Th3Os4Si4 (space group Immm); r2SCAN; bulk modulus: 174 GPa
L10 ZnPt(101) slab (space group P4/mmm, #123); r2SCAN; surface energy: 1.5 J/m2
Zn12Cu9CaSr3N3 (space group P4mm, #99); r2SCAN; shear modulus: 32 GPa; Young's modulus: 85 GPa
Ba4Zr3TiO12 (space group I4mm); r2SCAN; formation energy: -3.5 eV/atom
SnMgS2 (space group R-3m, #166); HSE06; computed band gap: 0.9 eV
ReZn16P7N24 (space group Pm, #6); r²SCANh; computed band gap: 1.6 eV
Sn3TlHf35GeC28Sb10 (space group P3, #143); r2SCAN; density: 10.71 g/cm³; energy above competing phases: 20 meV/atom; cohesive energy: 7.00 eV/atom; states at Fermi level: 0.17 per eV per atom
molybdenum dioxide(101) slab (space group I4_1/a, #88); r2SCAN; adsorption energy of whole H2 in r2SCAN: -0.29 eV
Ba6Ga10Al2O23(O2) (space group C2); r2SCAN; formation energy: -2.5 eV/atom
AlFeW9 (space group Cmmm, #65); r2SCAN; formation energy: 0.0 eV/atom
U2ScLiO4Cl8 (space group P-1, #2); G₀W₀@r²SCAN; computed band gap by G0W0: 4.97 eV
Sn3Th5 (space group P6_3/mcm, #193); r2SCAN; density: 10.06 g/cm³; energy above competing phases: 10 meV/atom; cohesive energy: 5.49 eV/atom; states at Fermi level: 0.55 per eV per atom